N_Si–H near the SiO2-on-Si(001) interface, model 3, at a depth of 0.8 Å in amorphous SiO2 from interface 1 by HISS (remark: one site in one model; one charge is only metastable; the passivant doesn't stay bonded at the defect; its rebonding leaves an atom further out short of a bond; its depth differs with its charge; the same calculation in HSE06 missed its lab check) => E(-1/-2) − EV, with EV of Si 2.68 eV
diffusion of the substitutional Mg–Ni-vacancy pair along the Σ3 (112)[1-10] STGB of CsCl-type NiAl by r2SCAN meta-GGA (remark: not checked against measurements; may depend on the cell's width) => ΔE_seg (reference: same defect in bulk NiAl, negative = segregation favored) -0.60 eV